First-principles data

formula; system; theory; remark; result
N vacancy close to the Al0.25Ga0.75N(0001)/Al2O3 interface; 4.0 Å into the Al0.25Ga0.75N from interface 1, the Ga face, (0001), of Al0.25Ga0.75N against Al2O3, at a site bonded to 2 Al + 2 Ga; HSE06; "one site in one model; a metastable level; this method missed its lab check"; "vertical level above valence band of Al0.25Ga0.75N (charge +2 to +1) 1.65 eV; relaxation energy after the vertical transition (charge +2 to +1) 1.06 eV; vertical level above valence band of Al0.25Ga0.75N (charge +1 to +2) -0.35 eV; relaxation energy after the vertical transition (charge +1 to +2) 0.94 eV; mass-weighted displacement ΔQ between the charge states (+2/+1) 3.6 amu^½ Å"
interstitial H near the Si3N4/Al0.25Ga0.75N interfaces on both polar faces; 1.2 Å into the Al0.25Ga0.75N from interface 1, the metal face, (0001), of Al0.25Ga0.75N against Si3N4, bonded to 1 N at charge +1, bonded to 2 Al + 1 Ga at charge -1; HSE06; "one site in one model; a metastable level; the H stays a proton, with its electrons on the stack's own atoms; its depth differs with its charge; this method missed its lab check; includes rebonding"; "vertical level above valence band of Al0.25Ga0.75N (charge 0 to -1) 4.28 eV; relaxation energy after the vertical transition (charge 0 to -1) 1.92 eV; vertical level above valence band of Al0.25Ga0.75N (charge -1 to 0) 1.00 eV; relaxation energy after the vertical transition (charge -1 to 0) 1.36 eV; mass-weighted displacement ΔQ between the charge states (0/-1) 9.5 amu^½ Å"